| Compound | Symmetry | Functional | Elastic constant C13 [GPa] | Elastic constant C33 [GPa] | Elastic constant C44 [GPa] | Drude plasma energy (mean over directions) [eV] | Drude plasma energy (in the basal plane) [eV] | Drude plasma energy (along c) [eV] |
|---|---|---|---|---|---|---|---|---|
| AgO2Sr | P4/mmm, tetragonal | DFT (PBEsol) | 29.08 | 138.2 | 27.48 | 4.527 | 5.519 | 0.749 |